We ran DFT-r2SCAN on Al segregated at the Σ5 (310)[001] symmetric tilt grain boundary in bcc W (solute on the W site 1.2 Å away from the interface plane, boundary area of 0.79 nm² per solute atom) (remark: this method missed its lab check) and found that its segregation energy from a substitutional site in bulk W (negative if bound) is -0.42 eV.
We ran harmonic transition-state theory on RPBE//rev-vdW-DF2 on the reaction Al(iPr-amd)(CH3)2* → Al(CH3)2* + iPr-amd* on Al-terminated NiAl(100) (iPr-amd: N,N'-diisopropylacetamidinate) and found that its log10 of the backward rate constant in s⁻¹ (300 °C, per site at unit coverages) is -3.7 and its log10 of the reaction probability per collision from the gas (300 °C) is -15.2.
We ran DFT-HSE06 on the P-Li pair (P(N)–Li(Ga)) in wurtzite gallium nitride (most stable geometry for each charge state) (remark: not checked against measurements) and found that its change in formation energy at a hydrostatic volume change of -1.5% (charge -2, Fermi level at the valence band top) is 256 meV, its change in formation energy at a hydrostatic volume change of +1.5% (charge -2, Fermi level at the valence band top) is -260 meV, its change in formation energy at -2% biaxial strain in the (001) plane (charge -2, Fermi level at the valence band top) is 399 meV, its change in formation energy at +2% biaxial strain in the (001) plane (charge -2, Fermi level at the valence band top) is -765 meV, its change in formation energy at -1% strain under uniaxial stress along [100] (charge -2, Fermi level at the valence band top) is -3 meV and its change in formation energy at +1% strain under uniaxial stress along [100] (charge -2, Fermi level at the valence band top) is -154 meV.
We ran HSE06 on r²SCAN geometries on a Zn atom (bonded to 4 O; 3.81 Å from the defect) at interstitial H (charge +1; as a hydroxyl; nearest metals Zn at 2.5 Å, Ga at 2.5 Å, Zn at 2.5 Å, Zn at 2.6 Å and Ga at 2.8 Å) in amorphous Ga-Zn oxide (Ga:Zn = 1:1) (remark: such values missed their lab check; a learned potential made the glass; includes a lasting rearrangement of the glass) and found that its quadrupole coupling C_Q of ⁶⁷Zn is 16.8 MHz.
We ran HSE06 on r²SCAN geometries on the recoil ejection of Br from the surface of initially bare Si(100), with buckled dimers (p(2×2)), then modified (added Br: 8.5 per nm²) (kick along the outward normal to the Br atom, which has 1 Br-Si bond to the surface and is outermost, 1.18 nm² cell at 0 K) (remark: the same calculation in r2SCAN missed its lab check on differences between elements' cohesive energies) and found that its frozen-atom removal energy (to take neutral Br far away with every atom frozen) is 3.49 eV.
We ran LAK on r²SCAN geometries on an O atom (bonded to 2 Ga and 1 Zn; 3.32 Å from the defect) at interstitial H (charge -1; as a hydroxyl; nearest metals Zn at 2.4 Å, Ga at 2.4 Å, Ga at 2.4 Å, Zn at 2.5 Å and Ga at 2.6 Å) in amorphous oxide of Ga and Zn in the atomic ratio 2:1 (remark: such values missed their lab check; a learned potential made the glass; metals trap two of the electrons; includes a lasting rearrangement of the glass) and found that its quadrupole coupling C_Q of ¹⁷O is 5.47 MHz.
When a surface Zr atom (bonded to 6 O, and to N of the adsorbate; 1.3 Å below the adsorbate-free surface's top heavy atom) beside the adsorbed product of the step O-H* + O-Hf(NMe2)3* → (O)2Hf(NMe2)2* + HNMe2 (earlier: Hf(NMe2)4 binds at O-H and loses NMe2 as HNMe2) on surface-hydroxylated m-ZrO2(-111) (4.5 OH_br/nm²) (adsorption density 0.75 nm⁻²) is calculated with r²SCAN on r²SCAN+rVV10 geometries (remark: the product may have lower forms), the Bader charge of Zr (ground state) is 2.62 e and the Bader charge of Zr (with the core hole, counting its charge) is 2.64 e.
When manganese at a Σ7 (0001) twist boundary in hexagonal close-packed ruthenium (replacing Ru, 0.75 solute atoms per nm²) is calculated with PBEsol + Landauer transport (remark: the same calculation in r2SCAN missed its lab check on pure metals' clean boundaries; what a magnetic solute adds depends strongly on the functional; may not be converged), the specific resistance of one spin channel alone (spin up) is 1.27 fΩ m² and the specific resistance of one spin channel alone (spin down) is 1.30 fΩ m².